Computed values

| formula | case | theory | remark | initial-state gallium 1s core-electron binding energy minus its mean value in the film without defects [eV] | change in the atom's initial-state Ga 1s binding energy on introducing the defect [eV] |
|---|---|---|---|---|---|
| non-crystalline Ga-Zn oxide of metal composition Ga:Zn = 5:1 | Ga atom (bonded to 5 O; to 4 O without the defect; 2.47 Å from the defect) at an O vacancy (charge +2; the missing O was bonded to 2 Ga and 1 Zn; nearest metals Ga at 2.1 Å, Ga at 2.5 Å, Zn at 2.6 Å, Ga at 2.9 Å and Ga at 3.3 Å) | DFT (r2SCAN) | not checked against measurements; a learned potential made the glass; includes a lasting rearrangement of the glass; without the cell's charged background, about 0.2 eV higher per unit of positive charge; with the core hole its sign may differ | 0.64 | 0.49 |
| amorphous Ga-Zn oxide (Ga:Zn = 2:1) | Ga atom (with a share of the trapped electrons; neighbours O at 1.89, 1.90 and 2.06 Å; nearest metal Ga at 2.43 Å; 1.8 Å from the defect) at an O vacancy (charge 0; the missing O was bonded to 3 Ga; nearest metals Ga at 1.3 Å, Ga at 1.8 Å, Ga at 2.9 Å, Zn at 3.4 Å and Ga at 3.5 Å) | DFT (r2SCAN) | not checked against measurements; a learned potential made the glass; includes a lasting rearrangement of the glass; with the core hole its sign may differ | -0.03 | -0.08 |